DFT results

Within r2SCAN+rVV10 with HSE06 band edges, 1L-WSTe/1L-WS<sub>2</sub> is found to have a conduction-band offset (WSTe minus WS<sub>2</sub>) of 0.777 eV.